## Zr5Al2C3 [R-3m]
GGA-PBEsol results
lattice parameter a: 3.303 Å
c-axis lattice parameter: 51.44 Å
crystal density: 5.599 g/cm³
average nearest-neighbor distance ⟨dNN⟩: 2.425 Å
shortest C nearest-neighbour distance: 2.240 Å
distance from C to its farthest first-shell neighbor: 2.367 Å

## iron sesquioxide [R-3c, rhombohedral]
GGA-PBEsol results
average DOS within approximately ±0.2 eV of the Fermi level: 0.792 states/eV per atom
electron spin polarization in an energy window around EF: -98.52 %
largest atomic spin magnetic moment: 0.939 μ_B
lab value: Fe2O3 (α, corundum, R-3c): ordered moment 5 μB (for Fe, approximate, neutron diffraction)

## wolframite-type scandium orthotantalate, -1.5% (001) biaxial strain
PET-MAD-S 1.6+D3(BJ) (machine-learned potential) results
mean atomic volume: 11.3 Å³/atom

## BaSnS2 [P21/c, monoclinic]
GGA-PBEsol results
computed band gap: 1.61 eV
lab value: band gap 2.4 eV (monoclinic)

## Ge2S3Se [Imm2, orthorhombic], cell parameters taken from Sn2S3Se
GGA-PBEsol results
average nearest-neighbor distance ⟨dNN⟩: 2.498 Å
average Ge-site bond length (6 nearest neighbors): 2.529 Å

## molybdenum mononitride [P63/mmc, hexagonal], -0.8% (0001) biaxial strain
optB88-vdW results
computed band gap: 0.00 eV
lab value: unstrained MoN (phase not stated): band gap 0 eV (a metal, no gap)

## Pt6Si2Ge [P-6, hexagonal]
vdW-DF-cx results
average DOS within approximately ±0.2 eV of the Fermi level: 0.204 states/eV per atom

## Ge2N2O [Cmc21], -2% biaxial strain in the (010) plane
GGA-PBE results
CBM effective mass: 0.32 m_0

## Ti3Ni3Al2 [Pm, monoclinic], +1% (001) biaxial strain
r²SCAN+rVV10 results
average DOS within approximately ±0.2 eV of the Fermi level: 0.856 states/eV per atom

## cubic perovskite strontium tin oxide
GGA-PBEsol results
arithmetic mean of the Voigt and Reuss shear moduli: 93.65 GPa
Hill-averaged Young's modulus: 234.1 GPa
elastic stiffness constant C11: 308.5 GPa
elastic stiffness constant C12: 79.81 GPa
elastic stiffness constant C44: 81.92 GPa
VRH Poisson's ratio: 0.250

## Pt2Si3 [P63/mmc, hexagonal]
r²SCAN results
lowest optical-branch frequency at the BZ center (negative for an imaginary mode): -26.05 cm^-1

## Na2Mn2CS [P4mm, tetragonal]
SevenNet-l3i5 (machine-learned potential) results
remark: doubtful: it relaxed to a cell whose proportions differ from the given one's by over 8%
lowest optical-branch frequency at the BZ center (negative for an imaginary mode): 101.4 cm^-1

## Zr2STe3 [P-3m1], on the lattice of Mo2STe3
DFT-LDA results
remark: doubtful
average DOS within approximately ±0.4 eV of the Fermi level: 0.881 states/eV per atom

## TiNi2Al [Fm-3m]
DFT-LDA results
B0: 194 GPa

## GePb2C3 [P3m1, trigonal]
DFT-LDA results
average DOS within approximately ±0.2 eV of the Fermi level: 0.223 states/eV per atom

## CuAlTe2 [P3m1], -3% biaxial strain in the (0001) plane
GGA-PBEsol results
strain perpendicular to the (0001) plane: 1.911 %